Computed values

* RhCo3Ni2Al6 [I4/mmm]: PBEsol+DMFT computed band gap 0.00 eV